First-principles data

Calculations on MgInAlO4 (space group R3m, No. 160) with RPBE yield a formation energy of -2.22 eV/atom.

With PET-OMat-S (machine-learned potential), we obtain for PtCuAl3 (space group P3m1, No. 156) a formation energy of -0.61 eV/atom.

Calculations on IrNi (space group P-3m1) with PET-OMat-S (machine-learned potential) yield a formation energy of 0.09 eV/atom.

Calculations on Ti2HfCN2 (space group I4/mmm, No. 139) with optB86b-vdW yield a formation energy of -1.61 eV/atom.

Experiment gives NaN3 (R-3m) a formation enthalpy of 21.25 kJ/mol, or 0.05507 eV/atom (298 K). Calculations on rhombohedral sodium azide with PET-OMAD-S (machine-learned potential) yield a formation energy of -0.20 eV/atom.

With r²SCAN, we obtain for ZrSiC2 (space group P3m1, No. 156) a formation energy of -0.14 eV/atom.

Calculations on Al3PAs2 (space group I-4m2, No. 119) with PET-OMAD-S (machine-learned potential) yield a formation energy of -0.47 eV/atom.

Calculations on WTaC (space group R3m, No. 160) with PBE yield a formation energy of -0.25 eV/atom.

Calculations on InGaAlP3 (space group P3m1, No. 156) with LAK (remark: doubtful: it includes the strain energy of another functional's geometry) yield a formation energy of -0.56 eV/atom.

With PBEsol, we obtain for delta-Pd2Al3 a formation energy of -0.79 eV/atom.

Calculations on half-Heusler TiPtGe with PBEsol yield a formation energy of -0.90 eV/atom.

Calculations on Ti3CdC (space group Pm-3m, No. 221) with PET-OMat-S (machine-learned potential) yield a formation energy of -0.48 eV/atom.

Calculations on Cr3Mo (space group Fm-3m, No. 225) with PBEsol yield a formation energy of 0.06 eV/atom.

Calculations on In3STe2 (space group P-3m1) with PBE yield a formation energy of -0.32 eV/atom.

With PBEsol, we obtain for GaAl2NP2 (space group P3m1) a formation energy of -0.47 eV/atom.

Calculations on WTaC2 (space group Pmm2, No. 25) with revPBE (remark: doubtful: it includes the strain energy of another functional's geometry) yield a formation energy of -0.19 eV/atom.